Calculated properties

[PBE] Cs2I3Rb (space group I4/mmm): hole eff. mass (directional harmonic avg.) = 1.375 m_0, G_VRH = 4.22 GPa, Hill-averaged Young's modulus = 10.86 GPa, elastic tensor component C11 = 13.85 GPa, elastic tensor component C12 = 8.83 GPa
[r2SCAN] BGaN4Y2 (space group Pm) (remark: doubtful): hole eff. mass (directional harmonic avg.) = 0.704 m_0
[GLLB-SC] ordered Sc0.5In0.5N (space group Pna21) (remark: doubtful): hole eff. mass (directional harmonic avg.) = 3.425 m_0
[PBEsol] NbO4Y (space group P-4m2): hole eff. mass (directional harmonic avg.) = 1.342 m_0
[mBJ] LuO8Ta2Y (space group C2), +1.2% equibiaxial strain in (001): hole eff. mass (directional harmonic avg.) = 2.323 m_0
[PBEsol] ordered CsGeCl1.5I1.5 (space group P-4m2): hole eff. mass (directional harmonic avg.) = 0.051 m_0
[PBEsol] CdZnC4N4S4 (space group I-4): hole eff. mass (directional harmonic avg.) = 4.000 m_0
[rev-vdW-DF2] Mg2SnGeO4 (space group Cm), -1% uniaxial strain along [100]: hole eff. mass (directional harmonic avg.) = 0.667 m_0, energy difference ΔE with respect to the unstrained lattice = 0.665 meV/atom, uniaxial stress (tension positive) = -1.427 GPa
[PBE] BaO6PbZr2 (space group Cmmm) (remark: doubtful): hole eff. mass (directional harmonic avg.) = 0.593 m_0
[r2SCAN] Al3InN6Sc2 (space group Cm), -1.5% equibiaxial strain in (001): hole eff. mass (directional harmonic avg.) = 0.847 m_0, energy difference ΔE with respect to the unstrained lattice = 6.535 meV/atom, half-trace of the in-plane stress tensor (compression negative) = -6.725 GPa
[PBEsol] hexagonal O3W (space group P6/mmm), external pressure of 1.5 GPa (remark: doubtful): hole eff. mass (directional harmonic avg.) = 1.860 m_0
[PBE] CdSe4Y2 (space group P3m1), external pressure of 1.5 GPa: hole eff. mass (directional harmonic avg.) = 1.644 m_0
[PBE+D3] Al3As5In3P (space group P3m1): hole eff. mass (directional harmonic avg.) = 0.155 m_0
[PBEsol] theta-Al2O3 (space group C2/m), ε = +4.5% along [010], all other strain components zero: hole eff. mass (directional harmonic avg.) = 5.412 m_0
[PBE] ordered In0.25Al0.75N (space group Pm), +3% equibiaxial strain in (001): hole eff. mass (directional harmonic avg.) = 0.727 m_0, half-trace of the in-plane stress tensor (compression negative) = 9.467 GPa
[PBE] K3Cl2I (space group P-6m2), at 2 GPa: hole eff. mass (directional harmonic avg.) = 0.888 m_0
[PBEsol] ClIInNa (space group P4/mmm): hole eff. mass (directional harmonic avg.) = 0.136 m_0
[rev-vdW-DF2] ordered GeS0.25Se0.5Te0.25 (space group Pm), uniaxial strain ε = -1.5% along [010]: hole eff. mass (directional harmonic avg.) = 0.304 m_0, energy difference ΔE with respect to the unstrained lattice = 0.974 meV/atom, uniaxial stress (tension positive) = -0.813 GPa
[PBE] As3BiS12Zr2 (space group Pm): hole eff. mass (directional harmonic avg.) = 1.202 m_0
[PBE] Bi2Sb4Se6Te3, sheet, +1.2% biaxial strain in its plane: hole eff. mass (directional harmonic avg.) = 0.943 m_0, energy difference ΔE with respect to the unstrained lattice = 2.222 meV/atom, avg. in-plane σ2D (tension > 0) = 0.936 N/m
[PBEsol] InGaO3 (space group R-3): hole eff. mass (directional harmonic avg.) = 1.711 m_0
[PBE] CuLaS2 (space group P21/c): hole eff. mass (directional harmonic avg.) = 0.503 m_0
[PBEsol+D3] ordered InSe0.5S0.5 (space group P63mc): hole eff. mass (directional harmonic avg.) = 0.171 m_0
[mBJ] LaLuAl2O6 (space group P-3m1): hole eff. mass (directional harmonic avg.) = 3.106 m_0